First-principles data

Q: What does PET-OMat-S (machine-learned potential) give for the neutral S vacancy (VS) in pyrite-type RuS2 [Pa-3] (24-atom cell, Ru-rich)?
A: The energy of formation is 2.42 eV.

Q: What does DFT (PBEsol) give for the neutral O vacancy (VO) in monoclinic NaOH (24-atom cell, from the pure elements)?
A: The energy of formation is 3.63 eV.

Task: estimate the DFT (PBEsol) result for neutral antisite Ta on the Al sublattice (TaAl) (next to 8 Al, 2 Nb and 2 Ta) in TaNbAl6 [C2/m] (24-atom cell, from the pure elements).
Answer: energy of formation 1.26 eV

Q: What does PET-OMat-S (machine-learned potential) give for a neutral C vacancy (site 5 of 6) in MoSi2C3 [P3m1] (48-atom cell, from the pure elements)?
A: The energy of formation is -0.08 eV.

Q: What does DFT (r2SCAN) give for a neutral Mg vacancy in Sc2MgO4 [Fd-3m] (28-atom cell, from the pure elements) (remark: doubtful: it includes the strain energy of another functional's geometry)?
A: The energy of formation is 9.81 eV.

Task: estimate the DFT (PBE) result for neutral antisite Sr on the Ca sublattice (SrCa) (14-fold site) in Sr2Ca2Sb2O [Imm2] (35-atom cell, from the pure elements) (remark: doubtful: it includes the strain energy of another functional's geometry).
Answer: energy of formation 0.33 eV

Task: estimate the DFT (r2SCAN) result for a neutral W-on-Mo antisite (next to 5 Ge and 5 Si) in WMo3Ge4Si4 [P4mm] (24-atom cell, from the pure elements).
Answer: energy of formation 0.57 eV

Q: What does PET-OMat-S (machine-learned potential) give for neutral antisite W on the Te sublattice (WTe) (site 1 of 3) in WMoSTe3 [P-3m1] (36-atom cell, from the pure elements) (remark: doubtful: it includes the strain energy of another functional's geometry)?
A: The energy of formation is 4.15 eV.

Q: What does MACE-MPA-0 (machine-learned potential) give for a neutral Sn-on-Ge antisite in Sn2GeSi [R3m] (28-atom cell, from the pure elements)?
A: The energy of formation is 0.24 eV.

Q: What does DFT (PBEsol) give for neutral antisite Te on the Zn sublattice (TeZn) in HgZnSeTe [R3m] (28-atom cell, from the pure elements) (remark: doubtful)?
A: The energy of formation is 1.67 eV.

Task: estimate the DFT (PBEsol) result for the neutral Al vacancy (VAl) in fluorite-type Al2Cu (24-atom cell, Al-rich) (remark: doubtful).
Answer: energy of formation 2.11 eV

Q: What does DFT (PBE) give for a neutral C vacancy in Nb3CN2 [P-6m2] (24-atom cell, from the pure elements)?
A: The energy of formation is 1.92 eV.